crystal; space group; theory; result
γ-Na2UF6; -; HSE; calculated smallest valence-to-conduction band separation at the same k-point 3.63 eV
VPd9Al2; P4/mmm; r²SCAN; maximum integrated spin magnetization within an atomic sphere 1.33 μ_B
C14H10; P21; r2SCAN+rVV10; "C11 13.1 GPa; C12 11.5 GPa; C13 6.3 GPa; C22 13.7 GPa; C23 5.6 GPa; C33 24.4 GPa"
Rb2K2IrO4; C2/m; r²SCAN; conduction-band effective mass 15.00 m₀